Calculated properties

r²SCAN on r²SCAN+rVV10 geometries run on OH-terminated bixbyite In2O3(111) with a bridging OH density of 3.4 nm⁻², In atom (in C2H6InO3; bonded to 2 C, and to 2 O of the surface) of the adsorbed product of the step O-InMe2* + O3 → O-InMe(CH2-OOOH)* (earlier: InMe3 binds at O-H and loses Me as CH4), coverage 0.56 × 10¹⁴ cm⁻² (remark: the product may have lower forms) finished: Bader charge on In in the ground state = 1.44 e, Bader charge on In in the core-hole state, including the charge of the hole = 1.81 e, adsorbate Bader electron gain in the core-hole state (overstates charge transfer) = 0.25